Computed values

Task: estimate the r2SCAN+rVV10 result for the zircon-structured HfSiO4(101)/Pt(111) interface (remark: this method failed a lab check: a work of adhesion's change between two substrates).
Answer: ideal work of separation 1.19 J m-2, work of adhesion Wad (at most 2γ_metal) 1.19 J m-2 and contact angle 116 °